DFT results

1. C2H8N2O3 (Pna21, #33): r²SCAN+rVV10 mean Bader basin volume V_Bader of C 9.5 Å^3, mean Bader basin volume V_Bader of H 5.2 Å^3, mean Bader basin volume V_Bader of O 16.0 Å^3, mean Bader basin volume V_Bader of N 8.1 Å^3
2. LiTaFeGe (F-43m, #216): r²SCAN + SOC magnitude of the valence-band spin splitting 4 meV, valence-band linear Rashba/Dresselhaus spin-splitting coefficient 0.14 eV Å, spin-splitting energy ΔE (CB) 0.00 meV, conduction-band spin-splitting coefficient α 0.14 eV Å
3. BiMgF5 (P21/c, #14): r2SCAN meta-GGA occupation n_6s per Bi atom 1.8, band center ε_6s − E_VBM of occupied Bi states -6.65 eV, occupation n_6p per Bi atom 1.0, band center ε_6p − E_VBM of occupied Bi states -3.31 eV, occupation n_2p per F atom 5.7, band center ε_2p − E_VBM of occupied F states -2.13 eV
4. YAgGe2 (P4/mmm, #123): r2SCAN meta-GGA mean Bader basin volume V_Bader of Y 14.9 Å^3, mean Bader basin volume V_Bader of Ag 20.1 Å^3, mean Bader basin volume V_Bader of Ge 22.2 Å^3
5. Tl2In2SnI6 (C2/m, #12): r²SCAN+rVV10 occupation n_6s per Tl atom 2.0, band center ε_6s − E_VBM of occupied Tl states -4.66 eV, occupation n_6p per Tl atom 1.0, occupation n_5s per In atom 2.0, band center ε_5s − E_VBM of occupied In states -2.83 eV, occupation n_5p per In atom 1.0
6. MnAu6Ga2 (C2/c, #15): r2SCAN meta-GGA total DOS at the Fermi energy calculated with SOC 0.30 per eV per atom
7. C6H6Cl2FeN2S2 (C2/c, #15): r²SCAN+rVV10 occupation n_1s per H atom 0.7, band center ε_1s − E_VBM of occupied H states -8.50 eV, occupation n_3p per S atom 3.7, band center ε_3p − E_VBM of occupied S states -5.47 eV, occupation n_3p per Cl atom 5.6, band center ε_3p − E_VBM of occupied Cl states -3.79 eV
8. ScRu2Sn (P4/mmm, #123): r2SCAN meta-GGA modulus of the ruthenium nuclear quadrupole coupling e²Qq/h 39.8 MHz, position of the highest-frequency peak in the ruthenium NQR spectrum 11.9 MHz, tin electric field gradient (Vzz) -7.34 ×10²¹ V/m², EFG asymmetry parameter η at the Sn site 0.00
9. TaRuRhZn (F-43m, #216): r2SCAN meta-GGA (remark: metallic, and in good metals electrons carry most of the heat) bulk-to-shear modulus ratio 2.17, longitudinal sound velocity 5.56 km s⁻¹, transverse wave speed cT 2.97 km s⁻¹, average sound velocity 3.32 km s⁻¹, θD 406 K, glass limit of κ_lat 1.1 W/m-K
10. MnSn3Te4 (Cmmm): r²SCAN+rVV10 magnetization M 0.00 μ_B/atom
11. ordered Ge0.0625Si0.9375 (P-1, #2): r2SCAN meta-GGA C45 4.1 GPa, C46 5.2 GPa, C56 -5.0 GPa
12. ThSc4Mg3 (P4/mmm): r2SCAN meta-GGA ε1 at 633 nm -6.2, imaginary part of the dielectric constant at a wavelength of 633 nm 22
13. La2Co2SnGeC (Cm, #8): r2SCAN meta-GGA L* 73, a* 2, CIELAB yellow-blue coordinate b* 2, CIELAB chroma C* 3
14. weberite Na2NiCrF7: r²SCAN+U site-projected magnetic moment of Ni -1.74 μB, site-projected magnetic moment of Cr 2.40 μB
15. YCuW2O8 (P-1, #2): HSE06 hybrid DFT computed direct gap Eg^dir 2.58 eV, computed SOC-corrected band gap 2.35 eV, computed minimum direct band gap with spin-orbit coupling 2.55 eV
16. CaGa8 (I4/mmm, #139): r2SCAN meta-GGA reflectance at 450 nm 85 %, reflectance at 550 nm 84 %, reflectance at 633 nm 83 %, reflectance at 650 nm 83 %